First-principles data

hybrid DFT (HSE06) run on Na3FeF6 (sodium hexafluoroferrate) (space group P21/c, No. 14) finished: high-frequency dielectric constant = 2.01, index of refraction (n) = 1.42, double refraction = 0.006, optical reflectivity at photon energies below Eg = 0.030, electronic polarizability αe = 7.41 Å³ per formula unit
DFT (r2SCAN) run on Ga3Al2P3S3 (space group Pmm2, No. 25) finished: highest polar LO phonon frequency = 552 cm⁻¹